Computed values

compound & symmetry & case & functional & remark & result \\
\hline
Ruddlesden-Popper phase Sr$_3$Hf$_2$O$_7$ & - & (001) film at 0% biaxial strain, space group Cmc21, the ideal Ruddlesden-Popper cell's axes a ≤ b & r2SCAN+rVV10 & not checked against measurements & mean Hf polar displacement along the a axis 0.010 Å; mean polar off-centring of hafnium along the b axis 0.010 Å; avg. Hf polar shift ∥ c 0.000 Å; ionic dipole moment per unit volume from formal charges 4.0 μC/cm2 \\
amorphous InGaZnO_x (In/Ga/Zn molar ratio 2/1/1) & - & Ga atom (bonded to 4 O; to 5 O without the defect; 2.25 Å from the defect) at an O vacancy (charge 0; the missing O was bonded to 2 Ga and 1 Zn; nearest metals Zn at 1.5 Å, Ga at 1.6 Å, Ga at 2.3 Å, Ga at 2.5 Å and Ga at 3.4 Å) & LAK on r2SCAN geometries & such values missed their lab check; a learned potential made the glass & ⁷¹Ga quadrupole coupling constant (C_Q) 23.8 MHz \\
clean AlN(10$\bar{1}$0) surface & - & neutral Zn atom on Al's site, 1.23 nm² supercell & rev-vdW-DF2//r2SCAN+rVV10 & r2SCAN+rVV10 missed its lab check; a carrier lies partly on the slab's underside & segregation energy from the sixth atomic layer to the top atomic layer, negative if favourable -1.34 eV; E(layer 2) − E(layer 6) -0.01 eV; segregation energy, 6th atomic layer → 3rd atomic layer (negative = favourable) -0.39 eV; E(layer 4) − E(layer 6) -0.11 eV \\
Al/Ta-codoped ZrO$_2$ in the antipolar Pbca phase, 3.12 cation% Al and 3.12 cation% Ta & - & σ = 0, single SQS configuration, Zr$_{30}$AlTaO$_{64}$ & r2SCAN+rVV10 & - & effective coordination of O atoms 3.4; mean bond distance of O to its bonded neighbours 2.135 Å \\
bare Mo(110) & - & reaction hexyne → C6H9* + H* (by C-H scission; hexyne = 3-hexyne), 1.12 nm² cell, gas at 10 Pa & transition-state theory on r2SCAN+rVV10 & this method missed its lab check on sticking probabilities & Arrhenius activation energy referenced to the adsorbed state at 250 °C 0.41 eV; log10(ν / s⁻¹) of the reaction out of the adsorbed state at 250 °C 13.2; decadic logarithm of the rate coefficient in s⁻¹ for reaction out of the adsorbed state at 250 °C 9.2; log10 of the rate constant of the reverse reaction in s⁻¹ at 250 °C 7.6; log10 of the reaction probability at 250 °C 0.0 \\
non-crystalline InGaZnO$_4$ formed by cooling at 3 kelvin per picosecond & - & O atom (neighbours Ga at 1.85 Å (which has 4 O), Ga at 1.90 Å (4 O), In at 2.08 Å (5 O); 2.53 Å from the defect) at an O vacancy holding one H (charge +1; as H on metal; the missing O was bonded to 1 In and 2 Ga; nearest metals Ga at 1.5 Å, Ga at 2.0 Å, In at 2.5 Å, In at 3.2 Å and Ga at 3.6 Å) & LAK ΔSCF on r2SCAN geometries & not checked against measurements; a learned potential made the glass; includes a lasting rearrangement of the glass; without the cell's charged background, about 0.2 eV higher per unit of positive charge & O 1s binding energy relative to the average for oxygen in the defect-free film 0.92 eV \\
Ta & Im-3m & randomly placed interstitial B atoms, 3.0 per 100 lattice sites, atoms at rest, averaged over directions & PBEsol + Kubo-Greenwood & not checked against measurements & residual resistivity ρ$_0$ 17.0 μΩ·cm; residual electrical resistivity normalized by defect concentration 5.7 μΩ cm per % of sites \\
aqueous conversion of [In(C3H5O3)(H2O)4]²⁺ (octahedral, singlet, ligand bound by 1 alcohol OH and 1 carboxyl O, protonated at coordinated alcohol O) to [In(C3H5O3)(H2O)5]²⁺ (octahedral, singlet, ligand bound by 1 carboxyl O, protonated at alcohol O) & - & balanced by liquid water; ligand, in any protonation state: L-lactate & ωB97M-V/SMD//B3LYP-D4 with 12 explicit outer waters and a learned potential's vibrations & not checked against measurements; unsure by about 10 kJ/mol & ΔG°(25 °C) 0.0 kJ/mol \\